Within r2SCAN+rVV10, a full inhibitor layer of (diethylamino)trimethylsilane (bound by SiMe3(NEt2) → SiC7H18N* + ½ H2) on Ru(0001) (clean surface) (1.57 nm² slab cell, inhibitor loading 1.9 molecules/nm²) is found to have a diameter of the largest hole left once the weakest-bound molecule is removed of 6.6 angstrom, a fractional coverage based on van der Waals radii of 0.90, a maximum pinhole diameter of 1.5 angstrom and a mean top-atom height of the adsorbed molecules above the surface of 5.5 angstrom.
Within DFT (PBEsol), the P21/c monoclinic phase of Hf0.5Zr0.5O2 with Ba dopants at 3.12% of cation sites and charge-neutralizing O vacancies at 1.56% of sites (fully relaxed, single Zr16Hf15BaO63 SQS) (remark: not checked against measurements) is found to have a calculated Eg (counting any defect levels) of 3.72 eV.
antipolar o-Hf0.5Zr0.5O2 (Pbca) with 12.5% of cation sites occupied by Ga and 12.5% by Nb (fully relaxed, single Hf12Zr12Ga4Nb4O64 SQS) was studied in DFT-LDA (remark: not checked against measurements), where its calculated Eg (counting any defect levels) equals 3.04 eV.
Within rev-vdW-DF2//r2SCAN+rVV10, SiMe3(OH) adsorbed on amorphous HfO2 with 6.7 OH per nm² (undissociated, 0.84 molecules/nm²) (remark: not checked against measurements; one small patch, and a learned potential made the glass) is found to have an adsorbate binding energy Eb (more negative = stronger binding) of -1.11 eV.
A Zn atom (bonded to 3 O and 1 H; to 4 O without the defect; 1.76 Å from the defect) at an O vacancy holding one H (charge +1; as H on metal; the missing O was bonded to 1 In and 3 Zn; nearest metals Zn at 1.6 Å, Zn at 2.3 Å, In at 2.3 Å, Zn at 2.9 Å and Zn at 3.6 Å) in amorphous oxide of In and Zn in the atomic ratio 1:2 was studied in LAK on r2SCAN geometries (remark: such values missed their lab check; a learned potential made the glass; includes a lasting rearrangement of the glass), where its ⁶⁷Zn quadrupole coupling C_Q (eQV_zz/h) equals 13.4 MHz.
Ga-doped tetragonal (P42/nmc) ZrO2 with Ga on 6.25% of cation sites and compensating vacancies on 1.56% of O sites (-2% biaxial strain relative to the polar phase's (001) plane, lowest-energy orientation for this phase, one Zr30Ga2O63 SQS cell) was studied in DFT (r2SCAN) (remark: not checked against measurements), where its average high-frequency dielectric constant ε∞ equals 5.02.
Ca substituting for Si in sinoite (N2OSi2) was studied in DD-RSH-CAM, where its E_ZPL (electron capture, initial charge -1) equals 4.70 eV, its Franck–Condon relaxation energy on electron trapping by the -1 charge state equals 1.40 eV, its mean energy of the phonons coupled to electron capture by a center of charge -1 equals 89 meV, its classical ΔEb for nonradiative electron capture at charge -1 equals 1.94 eV, its photoluminescence peak energy for radiative recombination of a conduction-band electron with the defect in charge state -1 equals 3.30 eV and its emission bandwidth at 300 K for electron capture by a center of charge -1 equals 0.86 eV.
An O atom (bonded to 1 In, 1 Ga and 2 Zn at 1.90 to 2.19 Å) in amorphous In-Ga-Zn oxide (In:Ga:Zn = 2:1:3) (defect-free, quenched sample 1) was studied in LAK on r2SCAN geometries (remark: such values missed their lab check; a learned potential made the glass), where its ¹⁷O NMR quadrupolar coupling parameter C_Q equals -1.31 MHz.
Within PBE0-D3(BJ)/SMD//B3LYP-D4, H3PO4-assisted hydrolysis of the Si–N bond in the silicon nitride cluster model Si(NHSiH3)(NH2)2-NHSiH3 in aqueous solution (explicit solvation by 3 further H2O, 1 mol dm⁻³ etchant, by an associative mechanism) (remark: this method missed its lab check; in ωB97M-V/SMD it lies below a neighboring minimum, so is no barrier from that side) is found to have a Gibbs free energy of TS3 (2 H transfers) relative to the separated reactants at 25 °C of -4.8 kJ mol⁻¹, a fourth transition-state free energy with respect to infinitely separated reactants (hydrogen transfer, 25 °C) of -35.1 kJ mol⁻¹ and a G(TS5) − G(separated reactants) for H transfer at 25 °C of -27.0 kJ mol⁻¹.
Within RPBE//rev-vdW-DF2, the reaction Ti(N(CH3)2)2NCl* → Ti(N(CH3)2)2Cl* + N* on N/Ti-terminated TiN(100) is found to have an Ea from the adsorbed reactant of 2.94 eV.
An In atom (with a share of the trapped electrons; neighbours O at 2.11, 2.23, 2.27 and 2.32 Å; nearest metal Zn at 2.53 Å; 2.53 Å from the defect) at interstitial H (charge -1; as a hydroxyl; nearest metals Zn at 2.3 Å, In at 2.5 Å, In at 2.6 Å, In at 2.6 Å and In at 2.8 Å) in amorphous multicomponent oxide with In, Ga and Zn cations in a mole ratio of 4:1:1 was studied in DFT (r2SCAN) (remark: such values missed their lab check, which had only other elements; a learned potential made the glass; it may ionize in a larger cell; metals trap two of the electrons, and in HSE06 such forms are almost never as stable as charge +1), where its ¹¹⁵In nuclear quadrupole coupling constant (C_Q) equals -320 MHz and its electric field gradient asymmetry parameter equals 0.17.
Within optB88-vdW//r2SCAN+rVV10, the reaction [C6H6N]* + HfCl4 → Cl* + [C6H6N]HfCl3 at a full inhibitor layer of aniline (bound by aniline + OH* → C6H6N* + H2O; 4.3 per nm²), less one molecule per cell, on a-InGaZnO4 (6.9 OH/nm²) (slab cell with a surface area of 1.16 nm²) (remark: not checked against measurements; one patch of a glass that a learned potential made; the slab has a lower form) is found to have an adsorbed-product state energy with respect to the isolated reactants of -0.59 eV.
Ag_5 adsorbed on F-covered α-cristobalite SiO2(101) (4.9 F/nm²) (lowest-energy structure found, unreacted with the surface) was studied in rev-vdW-DF2 (remark: the same calculation in r2SCAN+rVV10 missed its lab check; the program warned about an electronic state), where its cluster binding energy per atom vs. separated adatoms on the surface (positive = bound) equals 1.22 eV, its reaction energy for cluster(N) → cluster(N−1) + isolated adatom, all adsorbed equals 1.56 eV, its formation energy per atom relative to the bulk metal equals 1.40 eV, its binding energy per atom relative to free atoms (positive = bound) equals 1.37 eV and its fragmentation energy into adsorbed clusters of 3 and 2 atoms equals 1.77 eV.
Within DFT (r2SCAN), an In atom (bonded to 6 O at 2.12 to 2.30 Å) in amorphous multicomponent oxide with In, Ga and Zn cations in a mole ratio of 10:1:1 (defect-free quenched configuration #3) (remark: such values missed their lab check, which had only other elements; a learned potential made the glass) is found to have a ¹¹⁵In nuclear quadrupole coupling constant (C_Q) of -141 MHz and an electric field gradient asymmetry parameter of 0.42.
an isolated pair of neutral Al and Ge atoms (lowest electronic state found, spin-unrestricted) was studied in scalar-relativistic r2SCAN, where its excess of α over β electrons at an interatomic distance of 0.5 Å equals 1, its excess of α over β electrons at an interatomic distance of 0.6 Å equals 1, its excess of α over β electrons at an interatomic distance of 0.7 Å equals 1, its excess of α over β electrons at an interatomic distance of 0.8 Å equals 1, its excess of α over β electrons at an interatomic distance of 0.9 Å equals 1 and its excess of α over β electrons at an interatomic distance of 1 Å equals 1.
Within r2SCAN+rVV10, a parallel bilayer of MoS2 sliding from AbA BcB to AbA CaC stacking (under a vertical pressure of 4 GPa, sites lettered from the bottom, anions in capitals) (remark: not checked against measurements) is found to have a lattice constant a (taken from the isolated layer and kept fixed) of 3.171 angstrom, a change in the electrostatic potential step (top vacuum minus bottom vacuum) of 208.8 mV, a switchable 2D polarisation (half the magnitude of the change in vertical dipole per unit area) of 0.924 pC/m, a barrier height along the sliding path of 35.89 meV per unit cell, an area-normalised energy barrier to interlayer sliding of 4.121 meV/Å² and a maximum lateral force per unit area during interlayer sliding of 1126 MPa.